Relaxed structures from a DFT study of W on In's site in In3AlAs4 (P-43m)

They can include metastable forms and reference structures, such as a clean host or a free molecule. Learned potentials proposed many of the starting structures, and made any amorphous part.

A periodic cell (Al6As24In17W, net moment 3 μB), relaxed in DD-RSH-CAM:
48
Lattice="-5.9727 -5.9727 5.9727 -5.9727 5.9727 5.9727 -5.9727 0 -11.9455" pbc="T T T"
In -8.931 0.014 -8.953
As -7.314 1.517 -7.488
In -8.978 -2.975 -5.961
Al -11.936 -0.01 -5.953
Al -5.961 0.025 -5.993
In -8.936 3 -5.985
Al -11.955 -5.944 -5.948
As -7.395 -1.409 -4.566
As -10.497 1.438 -4.554
As -10.607 -4.449 -4.451
As -13.28 -1.517 -4.457
As -4.539 1.437 -4.539
W -11.95 -2.983 -2.983
In -14.909 -0.026 -2.983
In -8.976 -0.027 -2.99
In -2.983 0 -2.987
In -11.941 2.989 -2.986
As -10.611 -1.519 -1.518
As -16.493 -1.405 -1.404
As -4.546 -1.432 -1.434
As -13.387 1.439 -1.416
As -7.411 1.414 -1.44
As -10.51 4.54 -1.421
In -8.972 -3.002 -0.035
Al -11.95 -0.011 -0.019
Al -5.975 -0.001 -0.005
In -8.95 2.978 0.002
As -13.372 -1.411 1.438
As -7.417 -1.437 1.406
As -10.515 1.413 1.418
As -4.55 1.42 1.439
As -7.394 4.538 1.435
In -11.945 -2.981 2.995
In -5.966 -2.982 2.974
In -14.958 0.018 2.979
In -8.956 -0.01 2.986
In -11.947 2.988 2.965
In -5.962 2.989 3.008
As -7.4 -4.534 4.538
As -4.542 -1.413 4.538
As -13.362 1.42 4.532
As -10.499 -1.435 4.566
As -7.395 1.412 4.553
In -8.942 -3.001 6.003
Al -11.941 0 5.979
In -8.962 2.977 5.968
As -10.501 1.414 7.41
As -7.403 4.538 7.396
